Simulation summary

We ran r2SCAN+D4 on orthorhombic MgCd$_{2}$ZnTe$_{4}$ (Amm2) (remark: doubtful: it includes the strain energy of another functional's geometry) and found that its formation energy per atom is -0.66 eV atom⁻¹.
When Mo3Si (Pm-3n) is measured, the formation enthalpy is -27.82 kcal/mol (298 K). When A15 trimolybdenum silicide is calculated with r2SCAN, the formation energy per atom is -0.33 eV atom⁻¹.
We ran HSE06 on hexagonal MgPd$_{2}$In$_{3}$ (P6/mmm) and found that its formation energy per atom is -0.35 eV atom⁻¹.
We ran r2SCAN on orthorhombic MgSn$_{5}$ (Cmmm) and found that its formation energy per atom is 0.14 eV atom⁻¹.